Computed values

Calculations on Ir(PF3)4 adsorbed on Ir(111) with an N precoverage of 3.7 nm⁻² (cell cross-section 1.61 nm^2) with rev-vdW-DF2 (remark: this method missed its lab check on clean surfaces; an adsorbed state may be short-lived) yield a formation energy (against Ir(s), HF(g), PH3(g) and H2(g)) of -8.39 eV.

With rev-vdW-DF2, we obtain for BH2 adsorbed on Mo(110) with an I precoverage of 6.2 nm⁻² (cell cross-section 1.12 nm^2) (remark: this method missed its lab check on clean surfaces) a formation energy (against BH3(g) and H2(g)) of -1.77 eV and a change in adsorption energy from the clean surface (positive if weaker) of 0.70 eV.

With optB88-vdW//rev-vdW-DF2, we obtain for atomic P on Cu(111) (remark: the same calculation in rev-vdW-DF2 missed its lab check) a formation energy (against PH3(g) and H2(g)) of -0.44 eV.

Calculations on HCO adsorbed on Rh(111) precovered with 1.3 (Cp) per nm² (1.57 nm² cell) with RPBE//rev-vdW-DF2 (remark: the same calculation in rev-vdW-DF2 missed its lab check on clean surfaces) yield a formation energy (against CH4(g), H2O(g) and H2(g)) of 1.93 eV.

With RPBE//rev-vdW-DF2, we obtain for CoCl adsorbed on the Si-terminated CoSi2(111) surface pre-covered by 9.0 Cl nm⁻² (cell cross-section 1.12 nm^2) (remark: the same calculation in rev-vdW-DF2 missed its lab check on clean surfaces; the surface itself rearranges; the layer rearranges into a higher form than its reference, and a lower one may exist; may include a further rebuilding of the surface) a formation energy (against Co(s), HCl(g) and H2(g)) of 1.54 eV and a change in adsorption energy from the clean surface (positive if weaker) of 2.49 eV.

Calculations on Hf(CH2)(CH3)Cp2 adsorbed on Si-terminated HfSi(210) (axes b < c < a) with RPBE//rev-vdW-DF2 (remark: the same calculation in rev-vdW-DF2 missed its lab check) yield a formation energy (against Hf(s), CH4(g) and H2(g)) of 13.24 eV.

With r2SCAN+rVV10//rev-vdW-DF2, we obtain for TaI2 adsorbed on Al-terminated Al3Ta(110) precovered with 9.3 C per nm² (1.4 nm² cell) (remark: the same calculation in rev-vdW-DF2 missed its lab check on clean surfaces; the surface itself rearranges; the layer rearranges into a lower form than its reference; a pose with a barely broken bond is lower; an adsorbed state may be short-lived; the layer has a lower arrangement that the search missed; the search may have missed a lower arrangement of the layer; may include a further rebuilding of the surface) a formation energy (against Ta(s), HI(g) and H2(g)) of -4.76 eV.

Calculations on CH2 adsorbed on Ru(0001) with an F precoverage of 11.8 nm⁻² (cell cross-section 1.02 nm^2) with optB88-vdW//rev-vdW-DF2 (remark: the same calculation in rev-vdW-DF2 missed its lab check on clean surfaces) yield a formation energy (against CH4(g) and H2(g)) of 1.39 eV and a change in adsorption energy from the clean surface (positive if weaker) of 0.88 eV.